{"formula": "bare Co(0001)", "case": "ordered monolayer of the phosphonic acid C18H39O3P (R-PO(OH)2 → RPO3H* + ½ H2, R = octadecyl), 4.76 molecules per nm², 1 per cell", "xc": "optB88-vdW on rev-vdW-DF2 geometries", "remark": "not checked against measurements; uncertain by about 0.2 μB", "adsorption-induced change in the spin magnetic moment of the ferromagnetic slab [μB per molecule]": 0.0}
{"formula": "unmodified nickel (111)", "case": "ordered monolayer of the alkyne C8H6 (R-C≡CH → RCC* + ½ H2, R = phenyl), 2-molecule cell, 4.81 molecules/nm²", "xc": "r²SCAN+rVV10 on rev-vdW-DF2 geometries", "remark": "not checked against measurements; uncertain by about 0.2 μB", "adsorption-induced change in the spin magnetic moment of the ferromagnetic slab [μB per molecule]": -1.2}